H interstitial defect in amorphous Ga₂O₃, number of atoms: 180, sample index: 5, Fermi level: CBM, reference: ½H₂ by HISS (remark: a learned potential made the glass; the activation energy is too high, to judge by measurements) → combined formation (lowest) and long-range migration energy, E_f + Eb, in the +1 charge state 1.53 eV
SiCl₂CH₂CHCH₂* → CH₂CHCH₂* + SiCl₂* on the Ni/Si-terminated NiSi(010) surface (b < a < c) by rev-vdW-DF2 (remark: the saddle has no imaginary mode on a rigid slab) → d(C–Si) at the transition state for the bond being cleaved 2.36 Å, net Bader charge of the adsorbate at the transition state -1.24 e, zero-point energy correction to the forward activation energy -0.04 eV
α-AlF3(01-12) at its sixfold site, reaction Al(CO)2* + 3 F* → Al vacancy + AlF3(CO)2(g) at a top Al atom (originally bonded to 6 F), 1.92 nm² cell by r²SCAN+rVV10 (remark: not checked against measurements; a state may be metastable) → desorption energy of the volatile etch product 3.22 eV
alpha-aluminum oxide, v_{Al}–C_{Al} pair, charge +2, spin 2, about C1 symmetry, nucleus: Al with 6 O at 1.83 to 2.01 Å, 1.86 Å from the atom with the most spin by HSE06 (remark: the ground state is unsure; the isotropic part lacks core polarization) → smallest-magnitude principal component of A(²⁷Al) -6.57 MHz, aluminum-27 A-tensor principal value ranked second by magnitude -7.33 MHz, largest-magnitude principal value of the ²⁷Al hyperfine tensor -7.70 MHz